| formula | symmetry | functional | remark | result |
|---|---|---|---|---|
| monoclinic CsLiSO₃·2H₂O | Cm, monoclinic | r²SCAN | signs depend on the cell's orientation | piezo constant e31 0.31 C m⁻²; piezo constant e32 -0.10 C m⁻²; piezo constant e33 -0.20 C m⁻²; piezo constant e35 -0.04 C m⁻² |
| triclinic Y₄Al₄O₁₁ | P1, triclinic | r²SCAN | signs depend on the cell's orientation | piezo constant e11 -0.20 C m⁻²; piezo constant e12 0.30 C m⁻²; piezo constant e13 0.01 C m⁻²; piezo constant e14 -0.21 C m⁻²; piezo constant e15 0.19 C m⁻²; piezo constant e16 -0.03 C m⁻² |
| monoclinic CuCoTeO₆ | Pc, monoclinic | r²SCAN+U and HSE06 | signs depend on the cell's orientation | piezo constant e11 -0.02 C m⁻²; piezo constant e12 0.22 C m⁻²; piezo constant e13 0.05 C m⁻²; piezo constant e15 0.14 C m⁻²; piezo constant e24 0.19 C m⁻²; piezo constant e26 0.05 C m⁻² |
| monoclinic Y₂Ag₂SeS₃ | Cm, monoclinic | r²SCAN | signs depend on the cell's orientation | piezo constant e11 0.13 C m⁻²; piezo constant e12 -0.05 C m⁻²; piezo constant e13 -0.03 C m⁻²; piezo constant e15 -0.05 C m⁻²; piezo constant e24 0.14 C m⁻²; piezo constant e26 -0.09 C m⁻² |
| tetragonal Nb₂FePdSn₂ | I4̄2d, tetragonal | r²SCAN | signs depend on the cell's orientation | piezo constant e14 1.47 C m⁻²; piezo constant e36 2.02 C m⁻² |
| orthorhombic Ca₅Zr₃F₂₂ | P2₁2₁2, orthorhombic | r²SCAN | signs depend on the cell's orientation | piezo constant e14 -0.04 C m⁻²; piezo constant e25 0.12 C m⁻²; piezo constant e36 0.02 C m⁻² |
| rhombohedral Bi₂MgHfO₆ | R3, rhombohedral | r²SCAN | signs depend on the cell's orientation | piezo constant e11 -0.43 C m⁻²; piezo constant e14 0.28 C m⁻²; piezo constant e15 2.95 C m⁻²; piezo constant e22 1.90 C m⁻²; piezo constant e31 2.85 C m⁻²; piezo constant e33 2.66 C m⁻² |
| triclinic Gd₄Zr₃O₁₂ | P1, triclinic | r²SCAN and HSE06 | signs depend on the cell's orientation | piezo constant e11 -0.17 C m⁻²; piezo constant e12 -0.19 C m⁻²; piezo constant e13 -0.23 C m⁻²; piezo constant e14 0.05 C m⁻²; piezo constant e15 0.11 C m⁻²; piezo constant e16 0.10 C m⁻² |
| triclinic Li₃Nb₄O₁₂ | P1, triclinic | r²SCAN and HSE06 | signs depend on the cell's orientation | piezo constant e31 -0.32 C m⁻²; piezo constant e32 -0.21 C m⁻²; piezo constant e33 -1.81 C m⁻²; piezo constant e34 0.06 C m⁻²; piezo constant e35 -0.42 C m⁻²; piezo constant e36 -0.35 C m⁻² |
| orthorhombic Sr₃As₄ | Fdd2, orthorhombic | r²SCAN+rVV10 and r²SCAN | signs depend on the cell's orientation | piezo constant e15 -0.19 C m⁻²; piezo constant e24 0.04 C m⁻²; piezo constant e31 -0.05 C m⁻²; piezo constant e32 -0.04 C m⁻²; piezo constant e33 -0.19 C m⁻² |
| C5H11CoNO7S | P21 | r²SCAN+rVV10 and HSE06 | signs depend on the cell's orientation | piezo constant e14 -0.03 C m⁻²; piezo constant e16 0.00 C m⁻²; piezo constant e21 -0.07 C m⁻²; piezo constant e22 -0.01 C m⁻²; piezo constant e23 0.03 C m⁻²; piezo constant e25 0.02 C m⁻² |
| monoclinic FeTa₂S₆ | Cm, monoclinic | r²SCAN+rVV10 and r²SCAN | signs depend on the cell's orientation | piezo constant e31 0.00 C m⁻²; piezo constant e32 -0.01 C m⁻²; piezo constant e33 -0.07 C m⁻²; piezo constant e35 0.00 C m⁻² |
| tetragonal Rb₂HgSnTe₄ | I4̄2m, tetragonal | r²SCAN+rVV10 and r²SCAN | signs depend on the cell's orientation | piezo constant e14 0.13 C m⁻²; piezo constant e36 0.06 C m⁻² |
| rhombohedral CuInAl₄S₈ | R3m, rhombohedral | r²SCAN | signs depend on the cell's orientation | piezo constant e15 -0.04 C m⁻²; piezo constant e22 0.06 C m⁻²; piezo constant e31 0.01 C m⁻²; piezo constant e33 0.11 C m⁻² |
| orthorhombic Sr₃Mo₂N₆ | Imm2, orthorhombic | r²SCAN | signs depend on the cell's orientation | piezo constant e15 0.83 C m⁻²; piezo constant e24 0.29 C m⁻²; piezo constant e31 0.21 C m⁻²; piezo constant e32 0.12 C m⁻²; piezo constant e33 1.82 C m⁻² |
| 51R-SiC | - | r²SCAN | signs depend on the cell's orientation | piezo constant e15 0.01 C m⁻²; piezo constant e22 0.00 C m⁻²; piezo constant e31 -0.03 C m⁻²; piezo constant e33 0.11 C m⁻² |
| Ba3Zn3(TeO6)(PO4)2 | P321 | r²SCAN | signs depend on the cell's orientation | piezo constant e11 -0.45 C m⁻²; piezo constant e14 -0.02 C m⁻² |
| tetragonal ordered Mg₀.₅Cd₀.₅S | I4̄2d, tetragonal | r²SCAN | signs depend on the cell's orientation | piezo constant e14 0.31 C m⁻²; piezo constant e36 0.29 C m⁻² |
| orthorhombic SiSeS | Ima2, orthorhombic | r²SCAN+rVV10 and r²SCAN | signs depend on the cell's orientation | piezo constant e15 -0.01 C m⁻²; piezo constant e24 0.02 C m⁻²; piezo constant e31 0.00 C m⁻²; piezo constant e32 0.00 C m⁻²; piezo constant e33 -0.02 C m⁻² |
| monoclinic Ag₂CdGeTe₂Se₂ | C2, monoclinic | r²SCAN+rVV10 and r²SCAN | signs depend on the cell's orientation | piezo constant e14 -0.10 C m⁻²; piezo constant e16 0.17 C m⁻²; piezo constant e21 0.18 C m⁻²; piezo constant e22 0.06 C m⁻²; piezo constant e23 -0.15 C m⁻²; piezo constant e25 -0.07 C m⁻² |
| monoclinic Ag₂In₂SeS₃ | C2, monoclinic | r²SCAN+rVV10 and r²SCAN | signs depend on the cell's orientation | piezo constant e34 0.28 C m⁻²; piezo constant e36 0.21 C m⁻² |
| stillwellite (CeSiBO₅) | P3₁, trigonal | r²SCAN+U and HSE06 | signs depend on the cell's orientation | piezo constant e11 0.22 C m⁻²; piezo constant e14 0.06 C m⁻²; piezo constant e15 -0.05 C m⁻²; piezo constant e22 -0.03 C m⁻²; piezo constant e31 -0.26 C m⁻²; piezo constant e33 0.14 C m⁻² |
| tetragonal MgNiPdF₆ | P4₂nm, tetragonal | r²SCAN+U and HSE06 | signs depend on the cell's orientation | piezo constant e15 0.00 C m⁻²; piezo constant e31 -0.02 C m⁻²; piezo constant e33 0.02 C m⁻² |
| orthorhombic MnFe(PO₄)₂ | Pmn2₁, orthorhombic | r²SCAN+U and HSE06 | signs depend on the cell's orientation | piezo constant e15 0.03 C m⁻²; piezo constant e24 0.02 C m⁻²; piezo constant e31 0.76 C m⁻²; piezo constant e32 0.60 C m⁻²; piezo constant e33 0.44 C m⁻² |